compound  symmetry  system  theory  remark  result
CCCCC* → CCCC* + C* on Ir(111)  -  -  r2SCAN+rVV10//rev-vdW-DF2  the same calculation in rev-vdW-DF2 missed its lab check  E$_{TS}$ − E$_{IS}$, with the adsorbed reactant as initial state 1.16 eV
cubic In$_2$O$_3$  -  O-O pair ($\mathrm{O_{i}}$–$\mathrm{O_{i}}$), charge-state-specific ground-state geometry  DD-r2SCAN  the supercell may bias an open shell's anisotropy; not checked against measurements  lowest principal value of the defect elastic dipole, q = +1, Fermi energy at the valence-band maximum (expansion positive) 13.9 eV; intermediate principal double-force moment of the defect (elastic dipole, positive = expansive), charge +1, Fermi level at the top of the valence band 20.1 eV; highest elastic dipole principal value for the defect with charge +1, Fermi level at the top of the valence band (expansion positive) 26.0 eV
α-cristobalite SiO2(101) with 4.9 single silanols per nm²  -  C atom (in C8H21HfO4; bonded to 2 H, O and C; C-O 1.45 Å, C-C 1.51 Å) of reacted Hf(OEt)4 (turned into C8H21HfO4 (with H from the slab, on O)), coverage 0.61 per nm²  HSE06 ΔSCF on r2SCAN+rVV10 geometries  not checked against measurements; other products may be lower  core-level C 1s binding-energy shift (relative to C bonded to 2 H, O and C in gaseous Hf(OEt)4) 0.23 eV
oxygen vacancy in amorphous indium–gallium oxide (In:Ga atomic ratio 3:1)  -  mean over 6 sites with 4 In around the O site, Fermi level at the conduction band minimum, against ½O2  hybrid DFT (HSE06)  a learned potential made the glass; not checked against measurements; some of its traps are shallow in r2SCAN, and may ionise in a larger cell  charged-state formation energy (q = 0) 3.28 eV
an O vacancy in a stack of orthorhombic Hf0.5Zr0.5O2 between W(001) electrodes with 6.0 more O per nm²  -  7.1 Å from the electrode's outer plane at interface 1, in the orthorhombic Hf0.5Zr0.5O2, at a site bonded to 1 Hf + 2 Zr, 7.5×10¹³ per cm²  hybrid DFT (HSE06)  one site in one model; only metastable here; not checked against measurements  defect formation energy at the electrode Fermi level, referenced to O$_2$ molecules 6.03 eV; scavenging energy for moving this site's O to an interstitial site inside the electrode (negative = favourable) 6.32 eV; segregation energy of this site's O to the nearer interface (negative = segregation favored) 2.16 eV
amorphous mixed oxide of indium, gallium and zinc in the atomic proportions 1:1:4  -  O atom (of a hydroxyl; neighbours Zn at 1.96 Å (which has 4 O), Zn at 2.01 Å (4 O), In at 2.36 Å (5 O); H at 0.980 Å; 0.98 Å from the defect) at interstitial H (charge +1; as a hydroxyl; nearest metals Zn at 2.3 Å, Zn at 2.4 Å, Zn at 2.5 Å, Zn at 2.6 Å and In at 2.7 Å), broadening = 1 eV, energy calibrated to expt. ZnO peak  r2SCAN with half a core hole  not checked against measurements; a learned potential made the glass  peak absorption cross section at the oxygen K edge (1st peak out of 2) 1.67 Mb; cross section at the 2nd of 2 maxima in the O K-edge NEXAFS 0.55 Mb
gas-phase reaction P(NMe2)3 + HF → PF(NMe2)2 + HNMe2  -  -  PBE0-D3(BJ)  not checked against measurements  heat of reaction at 298 K (ΔH, negative if exothermic) -45.2 kJ mol⁻¹; entropy of reaction at 298 K and 1 bar 42 J/(mol K)
dissociation of adsorbed HI into adsorbed H and I on Al-terminated Al$_3$Ti(110)  -  -  rev-vdW-DF2  this method missed its lab check; the saddle has no imaginary mode on a rigid slab; the top lies below the separated reactants or products  E$_{TS}$ − E$_{IS}$, with the adsorbed reactant as initial state -0.02 eV; E$_{TS}$ − E(gas-phase reactant) -0.32 eV
gas-phase dissociative ionization e⁻ + HfCl4(NMe3) → HfCl4⁺ + NMe3 + 2 e⁻  -  -  r2SCAN-D4//ωB97X-D3(BJ)  not checked against measurements  thermochemical threshold E$_{th}$(0 K) 12.19 eV
diamond cubic Si  Fd$\bar{3}$m  Al-F pair ($\mathrm{Al_{Si}}$–$\mathrm{F_{i}}$), charge 0, C1 symmetry, local vibrational mode: the only one, an asymmetric Si-F-Al stretch  DFT (r2SCAN)  -  harmonic frequency shift on substituting ³⁰Si for ²⁸Si at a neighboring site 1.69 Å from the defect F atom -4.5 1/cm
EtSH adsorbed on bare monoclinic HfO2(-111)  -  molecularly adsorbed at 0.76 per nm²  RPBE-D3//r2SCAN+rVV10  not checked against measurements; at best metastable, as a reacted form is lower in r2SCAN+rVV10  binding energy to the surface (negative if bound) -1.00 eV
Al$_2$Lu  Fd$\bar{3}$m  antisite Al on the Lu sublattice ($\mathrm{Al_{Lu}}$)  r2SCAN + dilute-defect thermodynamics  not checked against measurements  effective defect formation energy E$_f$,eff from the local Arrhenius slope of concentration at 300 °C, stoichiometric compound 1.71 eV; effective formation energy at 300 °C with 0.2 at.% excess Al 0.00 eV; effective formation energy at 300 °C with 0.2 at.% excess Lu 3.42 eV
process HF + SiF(OH)$_3$ → H$_2$O + SiF$_2$(OH)$_2$ in the aqueous phase  -  un-ionized molecules at 1 M in pure water, without explicit solvation  LC-ωPBE-D3(BJ)/SMD//B3LYP-D4  checked against only a few measurements; the continuum hydrates HF too weakly  Gibbs free energy of reaction at 25 °C -27.3 kJ mol⁻¹
oxygen vacancy (V_O) close to the interface between amorphous Al$_2$O$_3$ and amorphous SiO$_2$  -  layer: amorphous SiO$_2$, distance from interface 2: 3.0 Å, bonded atoms: 2 Si  DFT (r2SCAN)  one site in one model; shallow levels aren't counted  stable charge state at the a-Al$_2$O$_3$ VBM 2 e; q(E$_F$ = E$_{CBM}$), a-Al$_2$O$_3$ 0.00 e
beta-Si$_3$N$_4$  P6$_3$/m  Fe in an interstitial position ($\mathrm{Fe_{i}}$), charge -2, spin 1, about Cs symmetry, nucleus: Fe with 4 Si at 2.29 to 2.42 Å and 3 N at 2.37 to 2.45 Å, part of the defect and with the most spin  DD-PBE0 on HSE06 geometries  -  Voronoi spin population of the atom 2.427 electrons
amorphous mixed oxide of indium, gallium and zinc in the atomic proportions 5:1:3  -  In atom (neighbours O at 2.14, 2.18, 2.27, 2.28, 2.31 and 2.33 Å; nearest metal In at 3.15 Å; 4.12 Å from the defect) at an O vacancy (charge +1; the missing O was bonded to 4 In; nearest metals In at 2.0 Å, In at 2.0 Å, In at 2.3 Å, In at 3.6 Å and In at 3.7 Å)  DFT (r2SCAN)  not checked against measurements; a learned potential made the glass; it may ionize in a larger cell; this method's Ga and In couplings were 30 to 70% too small in two measured radicals; the isotropic part lacks core polarization; this form is never the stable one in HSE06  ¹¹⁵In isotropic hyperfine coupling constant 113 MHz; ¹¹⁵In hyperfine coupling tensor principal component (smallest in magnitude) 113 MHz; intermediate-magnitude principal value of the ¹¹⁵In hyperfine tensor 113 MHz; ¹¹⁵In A-tensor principal value (largest by absolute value) 114 MHz
bare (0001) face of ruthenium  -  reaction Hf(OiPr)4 → C12H27HfO4* + H* (by C-H scission; Hf(OiPr)4 = tetraisopropoxohafnium) at a full inhibitor layer of (dimethylamino)trimethylsilane (bound by SiMe3(NMe2) → SiC5H14N* + ½ H2; 1.9 per nm²), slab cell with a surface area of 1.57 nm²  r2SCAN+rVV10  not checked against measurements; the inhibitors move aside, over an unknown barrier  reaction energy from the separated reactants to the adsorbed products -0.58 eV
a 4-atom Ru cluster on Ti(0001)  -  lowest form found, unreacted with the surface  RPBE  the same calculation in r2SCAN+rVV10 missed its lab check; the slab's magnetism may be an artefact  E$_b$/n relative to isolated adatoms (positive = attractive) -0.05 eV; single-atom removal energy, referenced to an isolated adatom on the surface -0.03 eV; formation energy per atom relative to the bulk metal -0.34 eV; E$_b$/n relative to isolated gas-phase atoms (positive = bound) 6.32 eV; dissociation energy into adsorbed 2-atom and 2-atom clusters 0.05 eV
wurtzite AlN  P63mc  interstitial C, charge 0, spin 1, about Cs symmetry, nucleus: Al with 4 N at 1.87 to 1.90 Å, 4.59 Å from the atom with the most spin, mean of 2 alike  r2SCAN on HSE06 geometries  the ground state is unsure  ²⁷Al quadrupolar coupling constant 2.38 MHz; Voronoi spin population of the atom 0.005 electrons
perovskite BaTiO$_3$ with 2 Y substituting for Ti and 1 O vacancy per 8 formula units  -  relaxed to zero stress, lowest-energy configuration sampled, SG P1  DFT (PBEsol)  not checked against measurements  softest optical mode frequency at Γ (39 atoms per cell, LO-TO splitting not included) 72 1/cm; maximum optical phonon frequency at Γ (39-atom cell, LO–TO splitting neglected) 821 1/cm
short-circuited metal-insulator-metal stack (metal: Pt(111), insulator: wurtzite AlN(0001))  -  idealized single-domain stack with sharp interfaces, film of 16 cation planes, its in-plane lattice imposed on cubic close-packed Pt  TASK on r2SCAN+rVV10 geometries  the same calculation in HSE06 missed its lab check; an electrode reconstructed  n-type SBH (polarization away from the interface) 4.39 eV; electron barrier height for polarization directed toward the interface 4.40 eV; hole barrier Φ$_h$ at the interface with negative bound polarization charge 1.62 eV; p-type Schottky barrier with polarisation pointing towards the interface 1.61 eV
OH-substituted 1T-HfSe$_2$ single layer, OH on the Se sublattice, free-standing  -  -  hybrid DFT (HSE06)  depends on the cell's size; not checked against measurements  formation energy when neutral (from O2 gas, H2 gas and solid Se) -1.53 eV
bare (110) face of molybdenum  -  inhibitor layer of acetone (bound by acetone → C3H5O* + ½ H2), slab cell with a surface area of 1.54 nm²  optB88-vdW//r2SCAN+rVV10  r2SCAN+rVV10 missed its lab check on layers' densities and losses  maximum coverage before sites run out or added molecules gain over 1.8 eV less than the first 5.2 molecules per nm²
a-InGaZnO$_4$ model prepared by cooling at 270 K/ps  -  In atom (bonded to 5 O; 4.00 Å from the defect) at interstitial H (charge -1; as H on metal; nearest metals In at 1.8 Å, Zn at 2.0 Å, Zn at 2.5 Å, Ga at 3.2 Å and Zn at 3.2 Å)  DFT (r2SCAN)  not checked against measurements; a learned potential made the glass; usually not the lowest form at this charge; includes a lasting rearrangement of the glass; without the cell's charged background, about 0.2 eV higher per unit of positive charge; with the core hole its sign may differ  initial-state chemical shift of the In 1s binding energy from its mean in the defect-free film -0.40 eV; ΔE$_B$(In 1s, initial state) with respect to the same site in the defect-free cell -0.09 eV
aqueous-phase conversion of [Ga(H$_2$O)$_6$]³⁺ to [Ga(C$_3$H$_5$NO$_2$S)(H$_2$O)$_3$]⁺ by uptake of C$_3$H$_5$NO$_2$S²⁻ and loss of 3 H$_2$O  -  ligand, in any protonation state: L-cysteinate  DLPNO-CCSD(T)/CBS//B3LYP-D4 plus ωB97M-V/SMD solvation with no outer waters  the same calculation in ωB97M-V/SMD missed its lab check; the method's mean absolute error on like measurements is 9.5 log units  log10 of the stability constant at 25 °C 44.5
magnesium at the coincidence-lattice interface of copper (111) with the oxygen-terminated (0001) face of α-quartz SiO$_2$  -  one impurity atom per 0.66 nm², near-coincidence match of 4:1 surface cells, in-plane rotation 0°, misfit accommodated by straining SiO$_2$ 2.8% and 2.8%  DFT (r2SCAN)  this method missed its lab check; an idealized interface, with no sites tried inside the SiO2; the conductor would break within itself first; the bare oxygen-rich face may have a lower form  ΔW$_{sep}$ per solute atom (Rice-Wang), solute on the Cu fracture surface, negative for embrittlement 2.16 eV; Δ(2γ_int), solute on the Cu fracture surface 0.52 J/m^2
amorphous mixed oxide of indium, gallium and zinc in the atomic proportions 4:2:3  -  Zn atom (with a share of the trapped electrons; neighbours O at 1.98, 2.04 and 2.06 Å; nearest metal In at 2.61 Å; 3.67 Å from the defect) at an O vacancy holding one H (charge -1; as H on metal; the missing O was bonded to 3 In and 1 Zn; nearest metals In at 2.2 Å, In at 2.2 Å, Zn at 2.3 Å, In at 2.3 Å and Ga at 3.2 Å)  LAK on r2SCAN geometries  such values missed their lab check; a learned potential made the glass; it may ionize in a larger cell; metals trap two of the electrons, and in HSE06 such forms are almost never as stable as charge +1  ⁶⁷Zn C_Q 14.6 MHz; asymmetry η$_Q$ of the quadrupole coupling tensor 0.55
amorphous In-Zn-O with In:Zn = 1:2  -  In atom (bonded to 4 O; to 6 O without the defect; 2.64 Å from the defect) at an O vacancy holding two H (charge 0; as two H on metals; the missing O was bonded to 4 In; nearest metals In at 2.3 Å, In at 2.6 Å, In at 2.6 Å, In at 2.8 Å and Zn at 3.0 Å)  DFT (r2SCAN)  not checked against measurements; a learned potential made the glass; with the core hole its sign may differ  initial-state chemical shift of the In 1s binding energy from its mean in the defect-free film 0.29 eV; ΔE$_B$(In 1s, initial state) with respect to the same site in the defect-free cell 0.26 eV
gaseous trimethoxo(pentamethylcyclopentadienyl)titanium (Ti(C5Me5)(OMe)3)  -  C atom (bonded to 3 H and C; one of 5 alike), free molecule  r2SCAN+rVV10  -  d(C–H) 1.09 Å; C–C bond length 1.49 Å
the gas-phase dissociative ionization e⁻ + AlH3(NH3) → AlH3 + NH3⁺ + 2 e⁻  -  -  B2GP-PLYP-D3(BJ)//ωB97X-D3(BJ)  not checked against measurements  thermochemical threshold E$_{th}$(0 K) 11.16 eV
monoclinic (P21/c) Hf0.5Zr0.5O2 with Sc on 6.25% of the cation sites and F on 3.12% of the anion sites  -  stress-free, one quasi-random Hf15Zr15Sc2O62F2 cell  DFT (PBEsol)  not checked against measurements  shortest pseudocubic lattice parameter 5.119 Å; intermediate pseudo-cubic cell parameter 5.181 Å; largest pseudocubic lattice parameter 5.290 Å
ZrCl$_2$⁺ + Cl + 2e⁻ channel in electron ionization of gaseous ZrCl$_3$  -  -  r2SCAN-D4//ωB97X-D3(BJ)  not checked against measurements  thermochemical threshold E$_{th}$(0 K) 12.49 eV